Relaxed structures from a DFT study of an As vacancy near the interface of Al2O3 on In0.5Ga0.5As(110)

They can include metastable forms and reference structures, such as a clean host or a free molecule. Learned potentials proposed many of the starting structures, and made any amorphous part.

A periodic cell (Al120As107Ga60H8In48O180, charge +1), relaxed in HSE06:
523
Lattice="11.849 12.4576 0 -11.849 12.4576 0 0.4713 -0.3127 30.4117" pbc="T T T"
As -4.466 8.242 0.204
As 1.645 8.233 0.212
As 7.354 8.257 0.2
As 1.67 16.593 0.159
As 1.647 20.689 0.202
As 1.583 4.146 0.341
As -10.201 12.441 0.328
As 1.648 12.445 0.318
As -4.046 16.59 0.44
As 7.83 16.589 0.436
Ga 3.079 6.173 0.548
Ga 3.119 18.651 0.5
Ga -2.777 14.356 0.647
Ga -2.922 6.434 0.678
Ga -2.894 10.02 0.73
Ga 8.95 10.02 0.731
Ga 9.103 14.372 0.662
Ga -2.953 18.905 0.664
Ga -9.103 10.297 0.846
Ga 2.743 10.305 0.844
As -4.102 12.276 0.845
As 7.781 12.285 0.85
Ga -9.118 14.563 0.949
Ga 2.781 14.559 0.881
H -3.275 12.29 2.117
H 8.611 12.292 2.12
In 0.284 8.223 2.448
In 0.243 16.59 2.36
In 0.289 20.671 2.443
In -5.749 8.203 2.495
In 6.058 8.21 2.486
In -11.666 12.356 2.504
In 0.184 12.369 2.496
In -5.736 16.623 2.509
In 6.149 16.624 2.514
In 0.245 4.13 2.601
As -1.388 6.201 2.6
As 4.437 6.162 2.633
As -7.409 10.251 2.623
As -1.381 10.252 2.645
As 4.437 10.275 2.622
As -1.347 14.496 2.627
As 4.492 14.578 2.633
As 4.471 18.624 2.592
As -1.399 18.653 2.558
As -1.379 22.695 2.644
As -1.338 2.027 2.666
In -6.006 12.407 2.711
In 5.887 12.41 2.718
As -7.397 14.585 2.69
As -4.176 8.227 4.616
As 1.752 8.23 4.629
As 7.659 8.246 4.581
As -10.108 12.39 4.636
As 1.747 12.405 4.621
Ga -2.826 14.479 4.649
As -4.181 16.565 4.624
As 1.712 16.576 4.577
As 7.69 16.566 4.637
Ga -2.793 18.641 4.637
As 1.759 20.672 4.619
Ga 3.09 6.139 4.691
Ga -2.762 6.166 4.677
Ga -8.758 10.298 4.695
Ga -2.833 10.31 4.662
Ga 3.09 10.315 4.693
Ga 9.021 10.323 4.662
As -4.227 12.403 4.663
As 7.645 12.419 4.693
Ga -8.819 14.523 4.741
Ga 3.092 14.516 4.697
Ga 9.055 14.498 4.689
Ga 3.152 18.605 4.663
As 1.65 4.12 4.909
In 0.098 8.235 6.645
In 0.11 -0.033 6.672
As 4.511 6.171 6.718
In -5.77 8.229 6.693
In 6.111 8.28 6.687
As -7.36 10.313 6.726
As -1.456 10.341 6.712
As 4.49 10.336 6.722
In 0.15 12.409 6.688
As -1.452 14.476 6.712
In 0.143 16.556 6.672
In 6.097 16.556 6.727
As -1.449 18.632 6.715
As 4.485 18.615 6.733
In 0.138 20.707 6.666
As -1.456 22.788 6.714
As -1.417 2.074 6.769
As -1.416 6.123 6.771
In -5.755 12.378 6.778
In 6.068 12.426 6.776
As -7.363 14.491 6.763
As 4.47 14.499 6.758
In -5.724 16.556 6.752
In 0.255 4.102 7.266
Ga -2.818 6.204 8.808
Ga 3.351 6.653 8.774
As -4.193 8.26 8.781
As 7.68 8.252 8.78
As 1.666 8.376 8.762
Ga -8.738 10.239 8.77
Ga -2.817 10.323 8.779
Ga 9.03 10.343 8.781
Ga 3.113 10.411 8.768
As -10.175 12.285 8.791
As -4.173 12.41 8.845
As 1.719 12.447 8.785
As 7.649 12.402 8.844
Ga -8.502 14.019 8.847
Ga 9.033 14.45 8.807
Ga -2.782 14.464 8.807
Ga 3.096 14.51 8.827
As -4.13 16.553 8.803
As 1.707 16.559 8.78
As 7.685 16.552 8.804
Ga -2.786 18.649 8.806
Ga 3.094 18.613 8.774
As 1.708 20.671 8.762
In 0.249 4.09 10.349
As -1.424 2.08 10.846
As -1.411 6.124 10.845
As 4.487 6.167 10.837
As -7.354 10.317 10.803
As -1.47 10.341 10.842
As 4.495 10.342 10.8
In -5.746 16.551 10.841
As 4.476 18.622 10.815
As -1.472 22.791 10.843
In 0.108 -0.033 10.909
In -5.779 8.228 10.859
In 0.108 8.249 10.891
In 6.09 8.272 10.858
In -5.772 12.393 10.921
In 0.147 12.409 10.883
In 6.053 12.441 10.92
As -7.378 14.491 10.934
As -1.453 14.486 10.895
As 4.452 14.497 10.909
In 0.152 16.551 10.894
In 6.075 16.552 10.867
As -1.443 18.633 10.892
In 0.143 20.723 10.867
As 1.704 4.094 12.688
Ga 8.926 10.363 12.85
Ga -2.804 6.151 12.927
Ga 3.063 6.161 12.861
As -4.203 8.215 12.94
As 1.764 8.274 12.903
Ga -8.679 10.323 12.872
Ga -2.92 10.347 12.85
Ga 3.172 10.336 12.869
As -10.093 12.369 12.939
As 1.764 12.38 12.943
Ga 9.027 14.517 12.925
Ga 3.127 18.633 12.871
As 1.769 20.719 12.908
As 7.623 8.234 12.964
As -4.248 12.446 13.027
As 7.622 12.471 12.999
Ga -8.787 14.482 13.013
Ga -2.856 14.492 12.956
Ga 3.126 14.468 13.021
As -4.245 16.57 12.986
As 1.773 16.556 12.957
As 7.626 16.573 12.979
Ga -2.842 18.628 12.95
As -1.37 2.064 14.931
In 0.215 4.114 14.89
In 0.105 8.337 14.938
As -1.572 10.302 14.862
As -7.249 10.388 14.873
As 4.607 10.412 14.866
In 11.851 12.345 14.888
In 0.008 12.356 14.885
In 0.102 20.781 14.932
As -1.574 22.747 14.86
As -1.394 6.18 14.974
As 4.368 6.162 14.951
In -5.817 8.211 15.031
In 5.994 8.216 15.038
As -1.389 14.518 14.959
In 0.197 16.568 15.038
As -1.416 18.634 14.991
As 4.396 18.63 14.978
As -7.409 14.476 15.126
In -5.853 16.552 15.088
In 6.01 16.551 15.076
As 4.469 14.465 15.153
In -5.626 12.465 15.308
In 6.265 12.475 15.298
Ga 2.61 6.453 16.682
Ga -8.818 10.296 16.73
Ga 3.046 10.325 16.727
Ga 2.619 18.907 16.693
Ga -2.922 10.282 16.932
Ga 8.931 10.28 16.932
As -10.212 12.365 16.909
As 1.634 12.377 16.915
As -3.956 16.329 16.946
As 7.903 16.336 16.94
Ga -2.82 6.051 16.994
Ga -9.053 14.501 17.009
Ga 2.812 14.5 17.026
Ga -2.841 18.508 17.005
As 1.402 8.503 17.131
As 1.382 20.939 17.135
As 1.467 4.258 17.235
As -4.267 8.088 17.167
As 7.564 8.089 17.165
Ga 9.55 14.308 17.227
Ga -2.301 14.278 17.261
As 1.488 16.715 17.323
As -4.041 12.464 17.434
As 7.836 12.473 17.431
H -7.869 10.404 17.997
H 4.004 10.444 17.986
H -4.755 16.455 18.223
H 7.126 16.452 18.232
O 3.574 6.623 18.326
O -1.525 9.983 18.295
O 3.584 19.089 18.334
O -1.524 22.432 18.296
O -1.069 2.794 18.429
O -1.079 15.258 18.443
O -1.893 5.537 18.836
O -1.897 17.992 18.846
O -8.463 13.912 18.887
O 3.391 13.91 18.902
Al -0.545 4.408 19.052
O -1.391 12.92 19.053
O 10.462 12.912 19.064
O -6.871 16.512 19.143
O 4.979 16.514 19.146
Al -0.545 16.869 19.075
Al -0.874 11.331 19.22
Al 10.977 11.325 19.22
Al -9.757 12.59 19.281
Al 2.093 12.593 19.288
Al 3.792 5.277 19.407
Al 3.794 17.737 19.411
Al 3.849 7.841 19.569
Al -4.816 8.439 19.622
Al 7.028 8.44 19.616
O -6.69 9.02 19.584
O 5.15 9.02 19.576
Al 3.856 20.301 19.578
Al -2.119 9.097 19.73
O -3.809 9.867 19.692
O 8.039 9.866 19.688
O 0.788 11.171 19.728
Al -2.121 21.551 19.732
O 0.792 23.623 19.724
Al -0.7 1.801 19.947
O -3.096 7.653 19.868
O -3.101 20.109 19.868
Al -0.7 14.262 19.955
Al -7.838 15.133 19.989
Al 4.015 15.136 20
O -5.588 11.559 20.076
O 6.258 11.561 20.068
O 2.764 4.077 20.214
Al -2.859 6.019 20.243
O -8.655 11.271 20.247
O 3.191 11.268 20.245
O 2.775 16.539 20.236
O 1.095 1.352 20.263
O 2.285 8.358 20.341
Al -6.999 10.606 20.338
Al 4.847 10.607 20.33
O 1.094 13.812 20.27
Al -2.861 18.477 20.251
O 2.29 20.817 20.345
O 0.712 5.701 20.406
O -5.922 14.747 20.421
O 5.928 14.749 20.426
Al -5.62 16.463 20.407
Al 6.231 16.466 20.409
O 0.711 18.159 20.422
O -4.508 5.374 20.532
O 4.515 6.497 20.516
Al 1.877 10.099 20.534
O -4.512 17.83 20.536
O 4.518 18.956 20.524
Al 1.882 22.557 20.536
O -0.927 3.597 20.708
O -0.575 8.528 20.671
O -0.926 16.053 20.724
O -0.575 20.982 20.675
O -1.787 10.724 20.772
O 10.061 10.718 20.772
Al -3.762 11.188 20.777
Al 8.088 11.188 20.772
Al -5.543 13.123 20.771
Al 6.306 13.124 20.769
Al 0.779 7.387 20.897
Al 0.783 19.846 20.905
O -3.815 12.97 21.123
O 8.034 12.969 21.121
O -5.158 7.94 21.395
O 6.685 7.941 21.388
Al 1.651 4.611 21.481
Al 1.655 17.071 21.494
Al 5.925 6.316 21.603
Al 5.929 18.774 21.609
O -1.19 13.649 21.694
O 10.66 13.654 21.693
O -8.314 14.597 21.671
O 3.535 14.595 21.68
Al 1.843 1.78 21.788
Al 1.843 14.24 21.796
O -2.029 5.922 21.859
O -6.419 16.956 21.916
O 5.438 16.958 21.922
O -2.03 18.379 21.868
Al -0.676 9.935 21.979
Al -0.675 22.39 21.98
O -6.881 10.178 22.11
O 4.968 10.18 22.104
O -6.625 12.861 22.082
O 5.227 12.861 22.082
Al -1.645 4.187 22.224
O 1.181 9.951 22.151
Al -2.846 13.857 22.239
Al 9.003 13.856 22.236
Al -1.643 16.646 22.238
O 1.182 22.409 22.152
O -4.103 10.474 22.405
O 7.745 10.474 22.4
O 1.125 3.197 22.508
Al 6.442 9.247 22.547
O 1.127 15.656 22.519
Al -5.405 9.246 22.552
O -3.113 15.59 22.612
O 8.736 15.59 22.606
O 2.611 5.429 22.713
O 0.559 7.069 22.707
O 2.613 17.891 22.723
O 0.563 19.531 22.715
Al -1.229 7.14 22.997
O -10.447 12.959 22.96
O 1.403 12.958 22.965
Al -7.042 14.42 22.995
Al 4.809 14.419 23
Al -1.225 19.599 23.002
Al -0.393 12.872 23.061
Al 11.455 12.871 23.055
O 5.181 6.585 23.169
O -1.431 8.868 23.188
Al -7.103 11.598 23.243
Al 4.748 11.597 23.241
O 5.184 19.044 23.176
O -1.43 21.326 23.191
Al 4.307 5.022 23.334
O -0.816 11.232 23.297
O 11.033 11.232 23.295
Al 4.31 17.48 23.34
O -0.727 4.38 23.704
Al 1.953 9.657 23.717
O -2.916 12.885 23.718
O 8.932 12.885 23.715
O -0.726 16.835 23.719
Al 1.953 22.116 23.719
O 2.876 8.173 23.827
O 2.879 20.634 23.833
Al 1.952 6.611 23.909
O -5.414 14.415 23.89
O 6.438 14.415 23.892
Al 1.954 19.072 23.918
Al -3.904 11.38 23.959
Al 7.945 11.378 23.953
O -7.586 15.866 24.04
O 4.267 15.867 24.046
O -8.657 10.894 24.135
O 3.195 10.888 24.133
Al -4.264 15.746 24.115
Al 7.589 15.745 24.113
O -5.723 8.722 24.183
O 6.124 8.722 24.177
O -5.604 11.682 24.191
O 6.246 11.679 24.192
O -7.776 13.189 24.162
O 4.078 13.184 24.163
Al 0.451 2.987 24.279
Al 0.457 15.446 24.297
O -0.678 1.55 24.365
Al 4.513 7.641 24.397
O -0.678 14.01 24.37
Al 4.515 20.1 24.403
Al -9.519 13.021 24.485
Al 2.335 13.022 24.488
O -1.74 6.697 24.616
Al -1.139 10.033 24.6
O -1.735 19.156 24.62
Al -1.138 22.492 24.6
O -4.931 17.197 24.661
O 6.927 17.198 24.66
O 3.584 6.018 24.903
O 0.687 9.679 24.914
O 3.584 18.479 24.91
O 0.687 22.14 24.915
O 2.046 2.237 24.96
O -2.987 10.272 24.959
O 8.862 10.273 24.957
O 2.052 14.693 24.962
Al -0.629 5.33 25.248
Al -2.351 13.732 25.229
Al 9.5 13.729 25.228
Al -5.857 13.118 25.274
Al 5.993 13.118 25.272
Al -0.624 17.787 25.26
O 0.895 6.385 25.385
O -3.041 15.366 25.354
O 8.813 15.364 25.351
O 0.895 18.849 25.39
Al -8.162 15.236 25.571
Al 3.686 15.242 25.579
O 0.218 3.832 25.836
Al -5.305 8.492 25.899
Al 6.542 8.495 25.894
O 0.231 16.293 25.855
Al -8.537 11.031 25.974
Al 3.313 11.026 25.97
O -9.808 12.259 26.039
O 2.045 12.256 26.039
O -4.142 12.917 25.958
O 7.71 12.918 25.958
O -4.33 6.999 26.073
O -7.038 8.163 26.122
O 4.809 8.163 26.115
O -4.334 19.458 26.07
Al -2.582 7.021 26.154
Al -2.585 19.479 26.151
O -6.928 11.463 26.304
O 4.92 11.462 26.306
O -6.847 14.251 26.339
O 5.005 14.254 26.339
Al -5.01 17.757 26.289
Al 6.843 17.755 26.288
O -1.082 10.305 26.377
O -1.082 22.77 26.376
Al 3.772 5.607 26.634
Al 3.772 18.066 26.64
O 2.985 3.98 26.728
O 2.984 16.442 26.737
O -1.645 5.646 26.758
O 2.513 9.707 26.819
Al 0.649 9.938 26.769
Al -2.873 10.088 26.783
Al 8.976 10.091 26.781
O -1.661 18.097 26.756
O 2.513 22.169 26.821
Al 0.647 22.401 26.77
O -4.72 9.806 26.916
O 7.128 9.808 26.912
O -1.773 13.865 26.879
O 10.086 13.863 26.876
O 5.361 5.434 27.074
Al 1.173 6.802 27.133
O 5.363 17.886 27.07
Al 1.173 19.269 27.137
Al 1.309 3.656 27.205
Al -2.879 15.496 27.156
Al 8.975 15.493 27.153
Al 1.313 16.121 27.246
O -2.405 8.359 27.281
O -2.407 20.819 27.276
O 2.889 6.957 27.426
O 2.889 19.418 27.43
Al 3.729 8.559 27.503
O 7.721 16.748 27.485
O -4.134 16.75 27.486
Al 3.729 21.02 27.508
O 0.299 8.262 27.582
O 0.296 20.728 27.583
Al -6.1 10.724 27.68
Al 5.749 10.722 27.68
Al -3.938 12.788 27.72
Al 7.91 12.786 27.721
O 0.943 1.984 27.824
Al -10.098 12.777 27.815
Al 1.752 12.775 27.816
O 0.934 14.43 27.82
O 0.75 5.243 27.941
O 0.734 17.721 27.945
O -2.783 11.457 27.974
O 0.495 11.454 27.958
O 9.066 11.458 27.976
O 0.494 23.916 27.962
Al -6.9 13.654 28.084
Al 4.954 13.656 28.082
Al -0.768 1.851 28.239
O -8.466 12.993 28.247
O 3.384 13.006 28.248
Al -0.773 14.306 28.238
O -1.454 3.498 28.305
Al -0.987 5.195 28.342
O -5.574 12.322 28.293
O 6.275 12.321 28.293
O -3.815 14.434 28.275
O 8.042 14.431 28.274
O -1.458 15.956 28.312
Al -1.002 17.658 28.34
O -7.115 9.572 28.47
O 4.735 9.566 28.467
Al -1.189 8.24 28.615
Al -1.193 20.702 28.611
Al -1.133 11.472 28.772
Al 10.715 11.475 28.778
Al -4.909 15.76 28.854
Al 6.953 15.757 28.857
O -6.427 15.011 29.025
O 5.434 15.008 29.03
O -1.328 6.59 29.348
O -1.349 19.053 29.343
O -1.272 9.804 29.482
O -1.161 13.157 29.497
O 10.7 13.162 29.5
O -1.276 22.26 29.483
H 4.616 5.822 29.803
H 4.664 18.348 29.761
